DFT results

r2SCAN+rVV10 gives initially bare InP(110), after adsorbing 2.7 H per nm² (1.47 nm² cell) (remark: from a provisional projection) a back-bond strength as mean ICOHP before modification, In–P bonds that stay intact at surface In bonding to 1 added H of -4.89 eV and a mean ICOHP of the intact In–P back bonds after modification, for surface In bonded to 1 added H of -4.16 eV.